First-principles data

PBEsol gives a slab cut parallel to the (001) plane of Ir2SiZr (about 10 Å thick (on the ordered crystal's own axes), with Co for the outermost Ir) an average DOS within approximately ±0.2 eV of the Fermi level of 0.724 states/eV per atom, a spin polarization around the Fermi energy of -17.87 % and a maximum atom-resolved spin moment of 0.709 μB. HISS predicts that the (0 0 1) surface of MgScZr (P4/nmm, no. 129) (13.4 Å film) has an average DOS within approximately ±0.2 eV of the Fermi level of 0.911 states/eV per atom. LDA gives the (11-20) surface of HfIr2Sc2 (P-3m1, no. 164) (8.9 Å film) an average DOS within approximately ±0.2 eV of the Fermi level of 0.847 states/eV per atom. HSE06 predicts that Al3AuGe2Y3 (P-62m, no. 189) has an average DOS within approximately ±0.2 eV of the Fermi level of 0.403 states/eV per atom. r2SCAN predicts that a slab cut parallel to the (10-10) plane of Pd3Ta (about 14 Å thick ({10-10} on the underlying hexagonal axes), with Ni for the outermost Pd) has an average DOS within approximately ±0.2 eV of the Fermi level of 0.525 states/eV per atom. r2SCAN predicts that the (100) surface of Co3B (Pnma) (5.1 Å film) has an average DOS within approximately ±0.2 eV of the Fermi level of 0.670 states/eV per atom, a spin polarization around the Fermi energy of -41.24 % and a maximum atom-resolved spin moment of 1.900 μB. vdW-DF-C09 predicts that a slab cut parallel to the (110) plane of Ag2AlTi (about 8 Å thick) (remark: doubtful) has an average DOS within approximately ±0.2 eV of the Fermi level of 0.806 states/eV per atom and a spin polarization around the Fermi energy of 12.01 %. vdW-DF3-opt1 gives the (100) surface of MoIr4Cu3Al4 (C2) (8.1 Å film) an average DOS within approximately ±0.2 eV of the Fermi level of 0.560 states/eV per atom. HSE06 predicts that the (11-20) surface of AgNiS2 (P63/mmc, no. 194) (5.0 Å film) has an average DOS within approximately ±0.2 eV of the Fermi level of 0.215 states/eV per atom. HSE06 predicts that the (1 1 0) surface of PtTa5 (C2/m, no. 12) (6.3 Å film) has an average DOS within approximately ±0.2 eV of the Fermi level of 0.609 states/eV per atom. r2SCAN gives the (1 0 0) surface of GeHf4Ni (I422, no. 97) (6.5 Å film) an average DOS within approximately ±0.2 eV of the Fermi level of 0.916 states/eV per atom. PBEsol gives Ag5Sc4Zr (P4/mmm, no. 123) an average DOS within approximately ±0.2 eV of the Fermi level of 0.968 states/eV per atom.